Calculated properties

| crystal | space group | case | functional | result |
|---|---|---|---|---|
| Hf2Ta2CN3 | P-3m1 | - | r2SCAN meta-GGA | lattice constant a 3.077 Å; lattice constant c 10.92 Å |
| Ru2SrSiP | I4mm, No. 107 | - | r2SCAN meta-GGA | lattice constant a 4.141 Å; lattice constant c 10.51 Å |
| Cu3Au-type Cu3Pd | - | lithium substituting for copper, 8.33% Li doping | DFT (PBEsol) | lattice constant a 3.654 Å; mean distance from the doped site to its 12 nearest neighbours 2.593 Å; change in volume per atom 0.006 % |
| VCu3S3Te | R3m, No. 160 | arsenic substituting for tellurium, 1/4 substitution | r2SCAN meta-GGA | lattice constant a 7.891 Å; lattice constant c 9.173 Å; mean distance from the doped site to its 4 nearest neighbours 2.389 Å; change in volume per atom -1.037 % |
| NiCaSi3 | I4mm, No. 107 | - | r2SCAN meta-GGA | lattice constant a 4.060 Å; lattice constant c 9.665 Å |
| Zn3CdSe2Te2 | P3m1, No. 156 | mercury substituting for cadmium, 1/4 substitution | r2SCAN meta-GGA | lattice constant a 4.225 Å; lattice constant c 14.05 Å; mean distance from the doped site to its 4 nearest neighbours 2.738 Å; change in volume per atom 0.064 % |
| InAgSe2O8 | C2/m, No. 12 | fluorine substituting for oxygen (site 2 of 3), 1/32 substitution | HSE06 hybrid DFT | lattice constant a 8.645 Å; lattice constant b 5.590 Å; lattice constant c 7.551 Å; mean distance from the doped site to its nearest neighbour 1.938 Å; change in volume per atom -2.584 % |
| SnLa3O | R-3m, No. 166 | - | r2SCAN meta-GGA | lattice constant a 7.157 Å; lattice constant c 8.763 Å |
| GaAl3N3P | Cm | Si substituting for Ga, 1 in 4 | r2SCAN meta-GGA | lattice constant a 12.19 Å; lattice constant b 3.307 Å; lattice constant c 5.732 Å; mean distance from the doped site to its 4 nearest neighbours 1.862 Å; change in volume per atom -0.254 % |
| AlGa3N2P2 | P3m1, No. 156 | - | r2SCAN meta-GGA | lattice constant a 3.526 Å; lattice constant c 11.54 Å |
| AuKRbAs | Ama2, No. 40 | - | DFT (PBEsol) | lattice constant a 6.278 Å; lattice constant b 7.623 Å; lattice constant c 10.15 Å; density 5.423 g/cm³; mean distance to the nearest neighbour 2.955 Å; shortest distance between two atoms 2.491 Å |
| Hf3Rh2CuGaAl2 | Cm | - | r2SCAN meta-GGA | lattice constant a 7.207 Å; lattice constant b 12.42 Å; lattice constant c 3.313 Å |
| CuLi2AsS4 | I-42m, No. 121 | - | HSE06 hybrid DFT | lattice constant a 5.308 Å; lattice constant c 11.03 Å |
| MgTi2Ir2Co2Al | P-4m2 | Cd substituting for Al, 1 in 4 | r2SCAN meta-GGA | lattice constant a 4.286 Å; lattice constant c 6.043 Å; mean distance from the doped site to its 8 nearest neighbours 2.683 Å; change in volume per atom 1.331 % |
| Ni2Sc2O7 | Fd-3m, No. 227 | - | DFT (PBEsol) | lattice constant a 9.424 Å |
| Zr5NbC6 | C2/m | - | r2SCAN meta-GGA | lattice constant a 5.719 Å; lattice constant b 9.902 Å; lattice constant c 5.716 Å; density 6.759 g/cm³; mean distance to the nearest neighbour 2.308 Å; β of the conventional cell 109.5 ° |